DFT results

compound & space group & system & functional & remark & ΔE$_{sub}$ [eV] \\
\hline
Sr3SiO5 & P4/ncc & Se substituting for O (5-fold site), 1 in 20 & SevenNet-0 (machine-learned potential) & - & 2.89 \\
HfAgGe$_{2}$ & No. 129 & Al-on-Ge substitution (next to 4 Ge and 4 Hf), on 1 of 16 sublattice sites & HSE06 & doubtful: it includes the strain energy of another functional's geometry & 0.01 \\
CaCu$_{4}$P$_{2}$ & No. 166 & Co-on-Cu substitution (6-fold site), on 1 of 16 sublattice sites & BEEF-vdW & doubtful: it includes the strain energy of another functional's geometry & 0.33 \\
MgLa$_{3}$Bi$_{5}$ & No. 193 & Cd-on-Bi substitution (8-fold site), on 1 of 20 sublattice sites & vdW-DF2 & doubtful: it includes the strain energy of another functional's geometry & 0.00 \\